Calculated properties

## Al3Sb2As (space group P3m1)
PBE results
me*: 0.09 m0

## Ag6STeCl2 (space group C2)
revPBE results
theoretical lowest direct band-gap energy E_dir: 0.585 eV